Calculated properties

| compound | case | method | remark | result |
|---|---|---|---|---|
| amorphous HfO<sub>2</sub> with 6.7 OH/nm² | reaction O-[C5H13O2Si]* + HfCp2Me2 → O-Hf(C5H5)2Me* + [C5H13O2Si]Me* (HfCp2Me2 = bis(cyclopentadienyl)dimethylhafnium) at a full inhibitor layer of trimethoxy(propyl)silane (bound by Si(nPr)(OMe)3 + H* → SiC5H13O2* + CH4O; 2.5 per nm²), less one molecule per cell,, surface cell area 1.19 nm², p = 10 Pa | transition-state theory on r2SCAN+rVV10 | not checked against measurements; an unconfirmed saddle; one patch of a glass that a learned potential made; the product can fall back, so it assumes a further step that takes 1 s; with estimated vibrations | log10 of the net rate per site in s⁻¹ at 150 °C, ignoring competing reactions -17.5; log10 of the net rate per site in s⁻¹ at 250 °C, ignoring competing reactions -14.7; log10 of the net rate per site in s⁻¹ at 350 °C, ignoring competing reactions -13.9 |
| amorphous SiO2 with 4.1 OH per nm² | reaction [C2H3O2]* + Ru(EtCp)(NC4H4) → EtCp* + [C2H3O2]Ru(NC4H4) (Ru(EtCp)(NC4H4) = (ethylcyclopentadienyl)(pyrrolyl)ruthenium) at a full inhibitor layer of acetic acid (bound by AcOH + OH* → C2H3O2* + H2O; 3.4 per nm²), less one molecule per cell,, 1.45 nm² cell, gas at 10 Pa | transition-state theory on rev-vdW-DF2//r2SCAN+rVV10 | not checked against measurements; from a constrained structure, not a true saddle; one patch of a glass that a learned potential made; the slab has a lower form; with estimated vibrations | log10 of the net rate per site in s⁻¹ at 150 °C, ignoring competing reactions -32.0; log10 of the net rate per site in s⁻¹ at 250 °C, ignoring competing reactions -26.3; log10 of the net rate per site in s⁻¹ at 350 °C, ignoring competing reactions -22.4 |
| amorphous Si3N4 with 4.3 NH2 and 4.3 NH per nm² | reaction N-[C2H6ClSi]* + Hf(NMe2)4 → N-Hf(NMe2)3* + [C2H6ClSi]NMe2 (Hf(NMe2)4 = tetrakis(dimethylamido)hafnium) at a full inhibitor layer of dichlorodimethylsilane (bound by SiMe2Cl2 + H* → SiC2H6Cl* + HCl; 2.6 per nm²), 1.16 nm² cell, gas at 10 Pa | transition-state theory on optB88-vdW//r2SCAN+rVV10 | not checked against measurements; from a constrained structure, not a true saddle; its edge-sharing tetrahedra may be unusually reactive; one patch of a glass that a learned potential made; the final products' energy is unknown; the slab has a lower form; with estimated vibrations | log10 of the net rate per site in s⁻¹ at 150 °C, ignoring competing reactions -51.6; log10 of the net rate per site in s⁻¹ at 250 °C, ignoring competing reactions -43.0; log10 of the net rate per site in s⁻¹ at 350 °C, ignoring competing reactions -37.2 |
| amorphous Al<sub>2</sub>O<sub>3</sub> with 7.2 OH/nm² | reaction [C2H5O]* + Ru(tmm)(CO)3 → [C2H5O]Ru(tmm)(CO)2* + CO (Ru(tmm)(CO)3 = tricarbonyl(trimethylenemethane)ruthenium) at a full inhibitor layer of ethanol (bound by EtOH + OH* → C2H5O* + H2O; 5.4 per nm²), surface cell area 1.11 nm², p = 10 Pa | transition-state theory on r2SCAN+rVV10 | not checked against measurements; one patch of a glass that a learned potential made; the slab has a lower form; with estimated vibrations | log10 of the net rate per site in s⁻¹ at 150 °C, ignoring competing reactions -20.6; log10 of the net rate per site in s⁻¹ at 250 °C, ignoring competing reactions -17.0; log10 of the net rate per site in s⁻¹ at 350 °C, ignoring competing reactions -14.5 |
| bare Ru(0001) slab | reaction SiMe2(nBu)(NMe2) → C8H20NSi* + H* (by C-H scission; SiMe2(nBu)(NMe2) = butyl(dimethylamino)dimethylsilane), surface cell area 1.01 nm², p = 10 Pa | transition-state theory on optB88-vdW//r2SCAN+rVV10 | r2SCAN+rVV10 missed its lab check on sticking probabilities; assumes that the H is carried off; crowded by its periodic images | log10 of the net rate per site in s⁻¹ at 150 °C, ignoring competing reactions 4.3; log10 of the net rate per site in s⁻¹ at 250 °C, ignoring competing reactions 4.3; log10 of the net rate per site in s⁻¹ at 350 °C, ignoring competing reactions 4.2; log10 of the net rate per site in s⁻¹ at 450 °C, ignoring competing reactions 4.0 |
| bare W(110) slab | reaction SiMe2(nBu)(NMe2) → C8H20NSi* + H* (by C-H scission; SiMe2(nBu)(NMe2) = butyl(dimethylamino)dimethylsilane), surface cell area 1.13 nm², p = 10 Pa | transition-state theory on r2SCAN+rVV10 | this method missed its lab check on sticking probabilities; crowded by its periodic images | log10 of the net rate per site in s⁻¹ at 150 °C, ignoring competing reactions 4.3; log10 of the net rate per site in s⁻¹ at 250 °C, ignoring competing reactions 4.3; log10 of the net rate per site in s⁻¹ at 350 °C, ignoring competing reactions 4.2; log10 of the net rate per site in s⁻¹ at 450 °C, ignoring competing reactions 4.2 |
| bare Cu(111) slab | reaction Hf(NMe2)4 → Hf(NMe2)3* + NMe2* (Hf(NMe2)4 = tetrakis(dimethylamido)hafnium) at a full inhibitor layer of 1-hexyne (bound by BuCCH → C6H9* + ½ H2; 6.1 per nm²), less one molecule per cell,, surface cell area 1.48 nm², p = 10 Pa | transition-state theory on optB88-vdW//r2SCAN+rVV10 | not checked against measurements; a surface atom is drawn up, over an unknown barrier; from a constrained structure, not a true saddle; its electronic state is in doubt; the final products' energy is unknown; the inhibitors move aside, over an unknown barrier; with estimated vibrations | log10 of the net rate per site in s⁻¹ at 150 °C, ignoring competing reactions -43.8; log10 of the net rate per site in s⁻¹ at 250 °C, ignoring competing reactions -36.5; log10 of the net rate per site in s⁻¹ at 350 °C, ignoring competing reactions -31.5 |